| crystal | symmetry | case | method | remark | result |
|---|---|---|---|---|---|
| WMo3S4Te4 | P-6m2 | V_Mo[0] (next to 6 Te), 48-atom host supercell | DFT-HSE06 | doubtful: the moment doesn't fit the electron count, so bands are partly filled on this k-mesh | calculated energy gap between occupied and unoccupied states 0.000 eV; cell spin magnetic moment 1 μB; highest spin moment of any atom 0.287 μB |
| (11-20)-oriented RbNaTeBr6 surface | P312 | film thickness 14.7 Å | DFT-r2SCAN | doubtful: it includes the strain energy of another functional's geometry | γ_surf 0.2 J/m2 |